When Co7Al (space group Fm-3m) is calculated with TM (remark: doubtful: it includes the strain energy of another functional's geometry), the enthalpy of formation is -0.08 eV per atom. When Ba2Ru3O8 (space group C2/m) is calculated with GGA-PBEsol, the enthalpy of formation is -1.67 eV per atom.